Computed values

Compound, Space group, System, Theory, Remark, Result
"amorphous Si3N4 film surface with NH2 and NH site densities of 4.3 and 4.3 nm⁻², respectively", -, "reaction N-H* + Ru(C6H6)(chd) → N-Ru(chd)(C6H6·H)* (Ru(C6H6)(chd) = (benzene)(1,3-cyclohexadiene)ruthenium), cell footprint 1.16 nm², gas pressure set to 10 Pa", transition-state theory on HSE06-D3(BJ)//r²SCAN+rVV10, r2SCAN+rVV10 missed its lab check on sticking probabilities; a lower path may exist; its edge-sharing tetrahedra may be unusually reactive; one patch of a glass that a learned potential made; the slab has a lower form; with estimated vibrations, "lg(k/s⁻¹) for the reaction starting from the adsorbed state, 250 °C -4.9"
am-SiO2 with a surface concentration of 4.1 Si-CH3 moieties per nm², -, "surface C atom (bonded to 3 H, and to C of the adsorbate; 1.8 Å below the adsorbate-free surface's top heavy atom) beside reacted benzaldehyde (turned into C8H9O (with CH3 from the slab, on Si)), 0.69 nm⁻² coverage", r²SCAN+rVV10, "one small patch, and a learned potential made the glass; other products may be lower", C–H bond length 1.09 Å; C–C(adsorbate) bond length 1.52 Å
cubic NbN (niobium mononitride), Fm-3m, [111] tensile deformation with full transverse and shear relaxation, PBEsol, "in r2SCAN the structure is unstable, or nearly so, even before it's strained", Cauchy stress at 27.5% tensile strain 64.9 GPa; Cauchy stress at 30% tensile strain 71.6 GPa; Cauchy stress at 32.5% tensile strain 78.0 GPa; Cauchy stress at 35% tensile strain 84.0 GPa; Cauchy stress at 37.5% tensile strain 89.3 GPa; Cauchy stress at 40% tensile strain 93.8 GPa
an isolated pair of neutral N and Au atoms, -, "lowest electronic state found, spin-unrestricted", scalar-relativistic Hartree-Fock, unlike r2SCAN's, net number of unpaired electrons at 0.4 Å 2
calcium-doped tetragonal ZrO2 (space group P42/nmc) with Ca on 3.12% of its cation sites and compensating vacancies on 1.56% of its O sites, -, "coherent with the (111) plane of the polar phase at +2% biaxial strain, in its own most stable orientation, one SQS supercell (Zr31CaO63)", r²SCAN, "not checked against measurements; the tetragonal cell is distorted, and is tetragonal only on average", calculated E_g (counting any defect levels) 4.31 eV
wurtzite AlN, P63mc, "interstitial Zn, neutral, 1e20 defects/cm³, averaged over directions", r²SCAN + T-matrix and Boltzmann transport, this method missed its lab check, κ_L reduction at 300 K 67 %; extra thermal resistivity at T = 300 K 5.9 m K/kW
atomic O overlayer on the N-Ti co-terminated (100) face of TiN, -, supercell area of 1.07 nm², optB88-vdW//rev-vdW-DF2, "not checked against measurements; the surface itself rearranges; may be far too high, as forms that rebuild the surface were set aside", "adsorbate formation energy averaged over the layer, 11.2 nm⁻², with the chemical potential set by O2(g) -2.08 eV"
hydroxylated m-ZrO2(-111) slab carrying 4.5 bridging OH per nm², -, "reaction O-H* + HfCpCl3 → O-HfCl3* + CpH (HfCpCl3 = trichloro(cyclopentadienyl)hafnium), cell footprint 1.33 nm², gas pressure set to 10 Pa", transition-state theory on optB88-vdW//r²SCAN+rVV10, r2SCAN+rVV10 missed its lab check on sticking probabilities; a higher saddle may lie on the way; includes a rearrangement of the surface, "log10 of the net rate per site in s⁻¹ at 150 °C, for this reaction in the absence of competing ones 3.3; log10 of the net rate per site in s⁻¹ at 250 °C, for this reaction in the absence of competing ones 4.1; log10 of the net rate per site in s⁻¹ at 350 °C, for this reaction in the absence of competing ones 4.1; log10 of the net rate per site in s⁻¹ at 450 °C, for this reaction in the absence of competing ones 4.0"